Calculated properties

Q: What does transition-state theory on r²SCAN+rVV10 (no better than guessing on published processes) give for the initial uptake of tetrakis(ethylmethylamido)hafnium after the inhibitor acetylacetone (enol) (100 Pa; a layer with a one-molecule gap in each cell wherever it stays) on bare Cu(111) versus amorphous SiO2 with 4.1 OH per nm² (precursor at 10 Pa) (remark: this method missed its lab check on sticking probabilities; first steps on ideal surfaces, not a film's selectivity; one patch of a glass that a learned potential made; the limits are for a further step that takes 1 s or no time; the slab has a lower form; this approach missed its lab check on selectivity; uptake on Cu(111) is rough; uptake on SiO2 may be too high)?
A: The lower limit of log10 of the uptake rate on Cu(111) over that on SiO2 (150 °C) is -6.7, the lower limit of log10 of the uptake rate on Cu(111) over that on SiO2 (250 °C) is -7.0, the lower limit of log10 of the uptake rate on Cu(111) over that on SiO2 (350 °C) is -7.1, the upper limit of log10 of the uptake rate on Cu(111) over that on SiO2 (150 °C) is 0.0, the upper limit of log10 of the uptake rate on Cu(111) over that on SiO2 (250 °C) is 0.0 and the upper limit of log10 of the uptake rate on Cu(111) over that on SiO2 (350 °C) is -0.1.